Computed values

HSE gives Pb$_2$ZrO$_6$ in Pbcn a total magnetic moment per atom of 0.00 μB/atom. HSEsol predicts that Zr$_8$Ir$_5$Ag$_3$Sn$_6$Sb$_2$ in I$\bar{4}$3m has a total magnetic moment per atom of 0.00 μB/atom. r²SCAN predicts that CaLuHf2N4 in Imma has a total magnetic moment per atom of 0.00 μB/atom. HSE predicts that orthorhombic LaScO3 in Pnma has a total magnetic moment per atom of 0.00 μB/atom. HSE predicts that BeSiN2 in P-4m2 has a total magnetic moment per atom of 0.00 μB/atom. r²SCAN+rVV10 predicts that Sc2Hg2O in Fd-3m has a total magnetic moment per atom of 0.00 μB/atom. r²SCAN+rVV10 gives LiTiCoGe in F$\bar{4}$3m a total magnetic moment per atom of 0.00 μB/atom. r²SCAN predicts that GdMnNiCu$_3$ in Amm2 has a total magnetic moment per atom of 0.60 μB/atom. r²SCAN+rVV10 predicts that CaPr$_3$Te$_4$ in Pm$\bar{3}$m (remark: 4f moments left out) has a total magnetic moment per atom of 0.00 μB/atom. r²SCAN gives Ru$_3$OsSi$_4$ in Im$\bar{3}$m a total magnetic moment per atom of 0.00 μB/atom. r²SCAN predicts that TiV4WSi2 in P-4m2 has a total magnetic moment per atom of 0.00 μB/atom. r²SCAN+rVV10 gives MgBeSe$_2$ in Pna2$_1$ a total magnetic moment per atom of 0.00 μB/atom. HSE predicts that ordered RuTe$_{1.75}$Se$_{0.25}$ in R3 has a total magnetic moment per atom of 0.00 μB/atom. r²SCAN gives Ti$_2$NbO$_5$N in P2$_1$/c a total magnetic moment per atom of 0.00 μB/atom. HSE predicts that Hf$_4$Zr$_2$Ta$_6$O$_{27}$ in Amm2 has a total magnetic moment per atom of 0.00 μB/atom. r²SCAN gives Be$_2$GaN in P6$_3$/mmc a total magnetic moment per atom of 0.00 μB/atom.